Calculations on rock-salt strontium telluride (Fm-3m, cubic) with r2SCAN+D4 yield a unit-cell edge length a of 6.680 Å. When SrTe (Fm-3m) is measured, a = 6.66 Å (cF8).
Calculations on PrAs (Fm-3m) with rev-vdW-DF2 yield a unit-cell edge length a of 6.050 Å. When PrAs (Fm-3m) is measured, a = 6.009 Å (NaCl type).